Calculations on Sc3ZnAl2 [P4/mmm] (-3% biaxial strain in the (110) plane) with HSE (remark: without LO-TO splitting) yield a top optical phonon of 323 cm-1. With r²SCAN, we obtain for strontium aluminum tantalate (Sr$_{2}$AlTaO$_{6}$) [#148] (in the Ca$_{2}$AlTaO$_{6}$ lattice) (remark: without LO-TO splitting) a top optical phonon of 938 cm-1.